Calculated properties

## single S adatom on the uncovered wurtzite ZnO(101̄0) surface
r²SCAN+rVV10 results
remark: not checked against measurements
adsorption energy from the free atom (negative if bound): -2.487 eV

## OH/H-terminated Ge(100)-(2×1) (one of each per dimer, all OH on the same side of the dimer row), C atom (in CH3; bonded to 3 H, and to Ge of the surface) of reacted InMe3 (split into C2H6In (on O) and CH3 (on Ge)), surface coverage 0.78 nm⁻²
HSE06 ΔSCF on r²SCAN+rVV10 geometries results
remark: its lab check passed, but had no case like this; other products may be lower
core-level C 1s binding energy (from the vacuum level of the adsorbate-free surface, calibrated to one measured line): 288.89 eV

## Si(100)-(2×1), with one Cl on each dimer atom, after 6.8 exchanges per nm² of Cl for F, one impact of a neutral 25 eV Ar atom, incident along the normal, on a line that passes 1.31 Å from Si 2.5 Å below the top and 0.63 Å from Si 3.8 Å below the top, slab at 0 K
r²SCAN+rVV10 on r²SCAN geometries results
remark: not checked against measurements; not converged with the k-mesh; one trajectory, not a mean
lasting energy change (of the relaxed slab holding the Ar and whatever left it, at rest, over the untouched slab and the free projectile): 7.73 eV

## amorphous In-Ga-Zn oxide (In:Ga:Zn = 2:1:1), Zn atom (bonded to 3 O and 1 H; to 3 O without the defect; 1.73 Å from the defect) at an O vacancy with one H 2.3 Å away (charge -1; as H on metal; the missing O was bonded to 1 In, 1 Ga and 1 Zn; the metals nearest to the vacant site are Ga at 1.6 Å, In at 1.8 Å, Zn at 2.6 Å, Zn at 2.9 Å and Ga at 3.4 Å)
HSE06 on r²SCAN geometries results
remark: such values missed their lab check; a learned potential made the glass; metals trap two of the electrons, and in HSE06 such forms are almost never as stable as charge +1
quadrupole coupling C_Q of ⁶⁷Zn: -22.0 MHz

## TiSi₂ (#70), suspended (111)-oriented film, 0.87 nm in thickness,, shortest axis a, longest axis c, slab of 14 atomic planes terminated by Si on both sides, cut 0.28 Å above the next Si plane, top face carrying an ordered F layer at 4.4 atoms nm⁻², at 300 K with current in the [101̄] direction
r2SCAN meta-GGA results
remark: not checked against measurements; for the clean film: partly reconstructed from the ideal cut
ratio to the clean film's ballistic conductance (along the same crystal direction): 0.865

## amorphous In-Ga oxide (In:Ga = 3:1), In atom (bonded to 5 O and 1 H; to 5 O without the defect; 2.03 Å from the defect) at interstitial H (charge -1; as H on metal; nearest metals In at 1.9 Å, In at 2.0 Å, Ga at 2.7 Å, In at 3.2 Å and In at 3.2 Å)
r2SCAN meta-GGA results
remark: not checked against measurements; a learned potential made the glass; usually not the lowest form at this charge; includes a lasting rearrangement of the glass; without the cell's charged background, about 0.2 eV higher per unit of positive charge; with the core hole its sign may differ
initial-state In 1s binding-energy shift (relative to its element's mean in the defect-free film): -0.23 eV
initial-state In 1s binding-energy shift (relative to the same atom without the defect): -0.03 eV

## AlN, Li–S complex (Li_Al–S_N), charge +2, spin 3/2, about C3v symmetry, nucleus: N with 4 Al at 1.85 to 1.90 Å, 2.95 Å from the atom with the most spin, mean of 6 alike
PBEsol on HSE06 geometries results
remark: the ground state is unsure
isotropic ¹⁴N hyperfine coupling a: 0.15 MHz
axial ¹⁴N hyperfine coupling b (A∥ = a + 2b): 0.51 MHz
quadrupole coupling eQVzz/h of ¹⁴N: -0.05 MHz
net spin on the atom (in its Voronoi cell): 0.027 electrons

## TaN (#189), vacancy-assisted Sc migration, substituting for Ta, as a complex with a vacant Ta site
optB86b-vdW on r²SCAN geometries results
remark: the same calculation in r2SCAN missed its lab check; may not be converged with the cell's size
activation energy of diffusion at a fixed vacancy concentration: 4.18 eV

## wurtzite Al0.75Sc0.25N with Zn on 8.33% of the cation sites and Hf on 8.33% of the cation sites, stress-free, one quasi-random Al28Sc12Hf4Zn4N48 cell, uniform polarization reversal through the layered hexagonal structure
HSE06 on r²SCAN+rVV10 geometries results
remark: not checked against measurements
switching barrier: 75.9 meV per formula unit

## bulk CuCl2 (C2/m), etch reaction CuCl2(s) + 2 H(Me2amd)(g) → Cu(Me2amd)2(g) + 2 HCl(g) (Me2amd = N,N'-dimethylacetamidinate)
r²SCAN+rVV10 results
overall reaction energy per atom removed: 2.61 eV

## a shorted capacitor of wurtzite ZnO (0001) between N-ended TiN(111) electrodes, 8 cation planes thick, rock-salt TiN strained to fit the film, single domain
r²SCAN+rVV10 results
remark: not checked against measurements; an electrode reconstructed; an interface reacted
out-of-plane zero-field polarization of the structure in the film's middle (counted from the layered hexagonal structure): 84.1 μC/cm²
electric displacement field in the film's middle: 83.3 μC/cm²
out-of-plane strain in the film's middle (relative to the bulk at the same in-plane lattice): -0.1 %

## CO adsorbed on α-cristobalite SiO2(101) with 4.9 NH2 per nm², coverage 0.61 per nm², intact
r²SCAN+rVV10 results
remark: the surface is metastable, as it has a lower form; at best metastable, as a reacted form is lower in r2SCAN+rVV10
deformation energy of the surface: 0.01 eV
deformation energy of the adsorbate: 0.00 eV
interaction energy of the deformed adsorbate and surface: -0.21 eV
nonlocal dispersion term of the adsorption energy: -0.11 eV
zero-point energy change on adsorption: 0.02 eV
highest harmonic wavenumber of the adsorbate: 2189 cm-1

## a-In-Zn-O (cation ratio In:Zn = 1:3), Zn atom (bonded to 5 O; 2.50 Å from the defect) at interstitial H (charge -1; as a hydroxyl; nearest metals Zn at 2.3 Å, Zn at 2.5 Å, Zn at 2.7 Å, In at 2.7 Å and In at 2.7 Å)
r2SCAN meta-GGA results
remark: not checked against measurements; a learned potential made the glass; it may ionize in a larger cell; metals trap two of the electrons, and in HSE06 such forms are almost never as stable as charge +1; without the cell's charged background, about 0.2 eV higher per unit of positive charge; with the core hole its sign may differ
initial-state Zn 1s binding-energy shift (relative to its element's mean in the defect-free film): 0.02 eV
initial-state Zn 1s binding-energy shift (relative to the same atom without the defect): -0.01 eV

## interstitial Ag atom in OSG (SiCOH) with two methyl groups per three Si atoms, q = +1, E_F = E_g/2 above the VBM, average of the lowest-energy sites of all cells
r2SCAN meta-GGA results
remark: not checked against measurements; the glass is a bond-switching model
solution energy (against bulk Ag): 2.02 eV
solution energy (against a free Ag atom): -0.85 eV

## monoclinic ZrO₂, Co-on-Zr substitution, charge +2, spin 5/2, about C1 symmetry, nucleus: Zr with 7 O at 2.02 to 2.28 Å, 3.93 Å from the atom with the most spin
r²SCAN on HSE06 geometries results
remark: hardly checked against measurements for such a metal; a lower, rearranged state exists; the ground state is unsure; the isotropic part lacks core polarization; in a test radical the isotropic part was over 25% off the all-electron value
axial ⁹¹Zr hyperfine coupling b (A∥ = a + 2b): -0.15 MHz

## amorphous InGaZnO₄ with a low mass density of 4.75 g cm⁻³, O atom (of a hydroxyl; neighbours Ga at 1.89 Å (which has 4 O), In at 2.17 Å (5 O); H at 0.977 Å; 0.98 Å from the defect) at interstitial H (charge +1; as a hydroxyl; nearest metals Ga at 2.5 Å, Ga at 2.7 Å, In at 2.8 Å, Ga at 3.3 Å and Ga at 3.9 Å), smeared by 1 eV, energy axis anchored to the peak position measured for ZnO
r²SCAN with half a core hole results
remark: such values missed their lab check; a learned potential made the glass; includes a lasting rearrangement of the glass
onset of the O K-edge absorption (where the cross-section reaches 0.25 Mb): 533.63 eV
centroid of the O K-edge absorption (over 528 to 548 eV): 540.32 eV
peak energy of the O K-edge absorption (1st of 2 peaks): 539.8 eV
peak energy of the O K-edge absorption (2nd of 2 peaks): 546.4 eV